First-principles data

KLiBi2O6 (space group R3) was studied in MACE-MPA-0 (machine-learned potential), where its elastic constant C44 equals 37.27 GPa, its Poisson's ratio (Hill average) equals 0.253, its longitudinal speed of sound in a polycrystal equals 4.164 km/s, its transverse speed of sound in a polycrystal equals 2.395 km/s and its elastic Debye temperature equals 325.7 K.

Within PBE0@PBE, Ba2PbSb2 (space group Cmc21) is found to have a calculated smallest direct gap of 1.331 eV.

TaWC2 (space group #166) was studied in LDA, where its density of states within about 0.2 eV of the Fermi level equals 0.386 states/eV per atom and its mean Fermi velocity equals 7.241 10⁵ m/s.

Within PW91, CoAg (space group #187) (uniaxial [11-20] strain of -3%, laterally clamped) is found to have a net moment of 0.86 μB/atom.